Simulation summary

crystal	space group	theory	bulk modulus B [GPa]
TiRhAl	P6_3/mmc, hexagonal	HSE06	176
Ca3YSc2Pt6	C2, monoclinic	PBEsol	88
V3Mo2Ru	P4/mmm, tetragonal	PBEsol	255
Ti2IrCu5	C222, orthorhombic	PBEsol	183
Co2SbAsS2	P2_1, monoclinic	PBEsol	146
Sn2AsTe	R-3m	r2SCAN	56
Hf4Ir4BiSb3	P-43m, cubic	MACE-MPA-0 (machine-learned potential)	166
BaCa2Zn2	Cmmm	PBEsol	23
MgLaRh4	F-43m, cubic	PET-OMAD-S (machine-learned potential)	150
CaRh3SiGe	P-6m2	PBEsol	161
InGa2P2As	Imm2, orthorhombic	PBEsol	73
Hf2HgI2Br2	C2/m, monoclinic	PET-OMAD-S (machine-learned potential)	15
Hf2V3Co	R-3m, rhombohedral	HSE06	182
MgHg2Zn3Te6	P3m1, trigonal	PET-OMAD-S+D3(BJ) (machine-learned potential)	47
ScBiAl2O6	R3, rhombohedral	r2SCAN	174
zirconium monosilicide	Fm-3m, cubic	r2SCAN	116
Y5Sc3O4	C2, monoclinic	MACE-MPA-0 (machine-learned potential)	91
RbNaLiSb	R3m	PET-OMat-S (machine-learned potential)	12
PtPbPO6	P312, trigonal	HSE06	142
NaMgAu2In2	P-3m1, trigonal	PET-MAD-S 1.6 (machine-learned potential)	48
NbAgCoNi3	R3m, rhombohedral	PBEsol	227
Bi2SnSe5	P1, triclinic	r²SCAN+D3(BJ)	14
NbRh3Cd2	P4/mmm, tetragonal	HSE06	167
TaSi	P213	r2SCAN	203
Sc2AlSiGe	Imm2, orthorhombic	HSE06	99
Ta2RuCu	Cmmm, orthorhombic	PBEsol	236
Pb2MgN6C6O6	R-3, rhombohedral	MACE-MPA-0 (machine-learned potential)	71
ZrPtZn	P-62m, hexagonal	r2SCAN	160
BaAlCuAs2	I-4m2, tetragonal	HSE06	60
VNi2Ga	P4/mmm, tetragonal	PET-OMat-S (machine-learned potential)	174
BaSrCa2As2O	I4mm, tetragonal	PBEsol	52
NaGaSi	P6_3/mmc, hexagonal	PBEsol	38